## F7 Hf1 Sc1 (space group P42nm)
r2SCAN meta-GGA results
D_calc: 4.78 g/cm³
formation energy ΔE_cp relative to the most competing phases: 21 meV atom⁻¹
cohesive energy E_c: 5.97 eV per atom

## Ba2 Bi1 (space group P63/mmc)
GGA-PBE results
D_calc: 6.31 g/cm³
formation energy ΔE_cp relative to the most competing phases: 114 meV atom⁻¹
cohesive energy E_c: 2.81 eV per atom
electronic DOS g(E_F): 0.94 per eV per atom

## Al1 Cl1 O1 (space group Pmmn)
optB86b-vdW results
D_calc: 2.90 g/cm³
formation energy ΔE_cp relative to the most competing phases: 4 meV atom⁻¹
experiment: density 2.6 g/cm³ (powder, X-ray density, X-ray diffraction)

## Ce3 Si3 Ta2 (space group P63/mcm)
GGA-PBE results
D_calc: 8.85 g/cm³
formation energy ΔE_cp relative to the most competing phases: 143 meV atom⁻¹
cohesive energy E_c: 5.82 eV per atom
electronic DOS g(E_F): 1.85 per eV per atom

## Cu2 Ge2 H1 Rh4 (space group C2), NM calculation
r2SCAN meta-GGA results
D_calc: 10.40 g/cm³
cohesive energy E_c: 4.66 eV per atom
electronic DOS g(E_F): 0.24 per eV per atom

## UAsTe (space group I4/mmm)
r2SCAN meta-GGA results
D_calc: 9.36 g/cm³
formation energy ΔE_cp relative to the most competing phases: -30 meV atom⁻¹
cohesive energy E_c: 4.55 eV per atom
electronic DOS g(E_F): 0.68 per eV per atom
experiment: density 9.836 g/cm³ (UGeTe type, X-ray diffraction)

## La1 Pd2 Si2 (space group I4/mmm)
r2SCAN meta-GGA results
D_calc: 7.41 g/cm³
formation energy ΔE_cp relative to the most competing phases: -44 meV atom⁻¹
cohesive energy E_c: 5.25 eV per atom
electronic DOS g(E_F): 0.46 per eV per atom

## Cu1 La1 Sn1 (space group P63/mmc)
r2SCAN meta-GGA results
D_calc: 7.06 g/cm³
formation energy ΔE_cp relative to the most competing phases: -50 meV atom⁻¹
cohesive energy E_c: 4.36 eV per atom
electronic DOS g(E_F): 0.17 per eV per atom

## antiperovskite Tb3SnC
r2SCAN meta-GGA results
D_calc: 8.56 g/cm³
formation energy ΔE_cp relative to the most competing phases: -30 meV atom⁻¹
electronic DOS g(E_F): 0.39 per eV per atom

## C4 Ta3 W1 (space group Pm-3m)
r2SCAN meta-GGA results
D_calc: 14.73 g/cm³
formation energy ΔE_cp relative to the most competing phases: 123 meV atom⁻¹
cohesive energy E_c: 8.22 eV per atom
electronic DOS g(E_F): 0.35 per eV per atom

## Hf1 Se1 Si1 (space group P4/nmm)
GGA-PBE results
D_calc: 8.55 g/cm³
formation energy ΔE_cp relative to the most competing phases: -38 meV atom⁻¹
cohesive energy E_c: 5.52 eV per atom
electronic DOS g(E_F): 0.09 per eV per atom
experiment: density 8.65 g/cm³ (tetragonal, X-ray density)

## Br2 I4 Pb3 (space group R-3m)
r2SCAN+rVV10 results
D_calc: 5.93 g/cm³
formation energy ΔE_cp relative to the most competing phases: 15 meV atom⁻¹
cohesive energy E_c: 2.81 eV per atom

## Sn3 Y5 (space group P63/mcm)
r2SCAN meta-GGA results
D_calc: 5.80 g/cm³
formation energy ΔE_cp relative to the most competing phases: -90 meV atom⁻¹
cohesive energy E_c: 4.66 eV per atom
electronic DOS g(E_F): 0.51 per eV per atom

## Cs1 F3 Sr1 (space group Pm-3m)
r2SCAN meta-GGA results
D_calc: 4.26 g/cm³
formation energy ΔE_cp relative to the most competing phases: 18 meV atom⁻¹
cohesive energy E_c: 4.69 eV per atom

## C7 Y3 Zr5 (space group Pmmm)
r2SCAN meta-GGA results
D_calc: 5.92 g/cm³
formation energy ΔE_cp relative to the most competing phases: 71 meV atom⁻¹
cohesive energy E_c: 7.02 eV per atom

## Ca5Pd2Bi (space group I4/mcm)
r2SCAN meta-GGA results
D_calc: 4.52 g/cm³
formation energy ΔE_cp relative to the most competing phases: 18 meV atom⁻¹
cohesive energy E_c: 3.34 eV per atom
electronic DOS g(E_F): 0.52 per eV per atom

## Co1 Ge3 Tb1 (space group Cmmm)
r2SCAN meta-GGA results
D_calc: 8.08 g/cm³
formation energy ΔE_cp relative to the most competing phases: -12 meV atom⁻¹
electronic DOS g(E_F): 0.53 per eV per atom

## rock-salt CaSe
r2SCAN+rVV10 results
D_calc: 3.83 g/cm³
formation energy ΔE_cp relative to the most competing phases: -394 meV atom⁻¹
cohesive energy E_c: 4.79 eV per atom
experiment: density 3.8 g/cm³ (cubic, 298 K), cohesive energy 4.01 eV per atom

## Cu1 Pd1 Zn2 (space group P4/mmm)
r2SCAN meta-GGA results
D_calc: 9.40 g/cm³
formation energy ΔE_cp relative to the most competing phases: 15 meV atom⁻¹
cohesive energy E_c: 3.07 eV per atom
electronic DOS g(E_F): 0.34 per eV per atom

## B1 Cs1 N2 Rb2 (space group P63/mmc)
r2SCAN+rVV10 results
D_calc: 3.81 g/cm³
formation energy ΔE_cp relative to the most competing phases: 10 meV atom⁻¹
cohesive energy E_c: 3.61 eV per atom

## Cu1 H2 Na1 (space group I-42d)
r2SCAN meta-GGA results
D_calc: 3.47 g/cm³
formation energy ΔE_cp relative to the most competing phases: 38 meV atom⁻¹
cohesive energy E_c: 2.54 eV per atom

## Er1 Ga1 Rh1 (space group Pnma)
r2SCAN meta-GGA results
D_calc: 10.27 g/cm³
formation energy ΔE_cp relative to the most competing phases: -52 meV atom⁻¹
electronic DOS g(E_F): 0.52 per eV per atom

## Al1 Ga3 O6 (space group R3)
r2SCAN meta-GGA results
D_calc: 5.88 g/cm³
formation energy ΔE_cp relative to the most competing phases: 18 meV atom⁻¹
cohesive energy E_c: 5.26 eV per atom

## Co1 S2 Ti1 (space group P-3m1)
r2SCAN meta-GGA results
D_calc: 4.49 g/cm³
formation energy ΔE_cp relative to the most competing phases: 144 meV atom⁻¹
cohesive energy E_c: 4.86 eV per atom
electronic DOS g(E_F): 0.30 per eV per atom

## Nd1 Ni4 Tl1 (space group F-43m)
r2SCAN meta-GGA results
D_calc: 10.73 g/cm³
electronic DOS g(E_F): 0.587 per eV per atom

## As2 Cu4 Mg1 (space group R-3m)
r2SCAN meta-GGA results
D_calc: 6.88 g/cm³
formation energy ΔE_cp relative to the most competing phases: 67 meV atom⁻¹
cohesive energy E_c: 3.42 eV per atom
electronic DOS g(E_F): 0.21 per eV per atom

## Si3 Y1 Zr4 (space group Cmcm)
r2SCAN meta-GGA results
D_calc: 5.53 g/cm³
cohesive energy E_c: 5.94 eV per atom
electronic DOS g(E_F): 0.423 per eV per atom

## La3Au4Ge4 (space group Immm)
r2SCAN meta-GGA results
D_calc: 10.20 g/cm³
formation energy ΔE_cp relative to the most competing phases: 39 meV atom⁻¹
cohesive energy E_c: 4.50 eV per atom
electronic DOS g(E_F): 0.26 per eV per atom

## K2PbCl6 (space group P-31m)
r2SCAN+rVV10 results
D_calc: 2.75 g/cm³
cohesive energy E_c: 2.95 eV per atom

## Rh7Ga8 (space group I4/mmm)
r2SCAN meta-GGA results
D_calc: 10.31 g/cm³
formation energy ΔE_cp relative to the most competing phases: 45 meV atom⁻¹
cohesive energy E_c: 4.69 eV per atom
electronic DOS g(E_F): 0.37 per eV per atom

## Mo2 S3 (space group P21/m)
r2SCAN meta-GGA results
D_calc: 5.73 g/cm³
formation energy ΔE_cp relative to the most competing phases: 63 meV atom⁻¹
cohesive energy E_c: 4.84 eV per atom
electronic DOS g(E_F): 0.33 per eV per atom
experiment: density 5.806 g/cm³ (monoclinic, calculated from unit cell, X-ray)

## Bi1 Cl1 I2 O6 (space group C2)
vdW-DF3-opt2 results
D_calc: 5.59 g/cm³